## tetragonal AlZn2Au4 (I4/mmm, tetragonal), biaxial ε_∥ = +1.6%, (001) plane
AM05 results
remark: doubtful: it relaxed to a cell whose proportions differ from the given one's by over 8%
electronic density of states near the Fermi level (within about 0.2 eV): 0.300 states/eV per atom
E_strain: 2.471 meV atom⁻¹
mean in-plane stress σ_∥ (positive = tensile): 1.387 GPa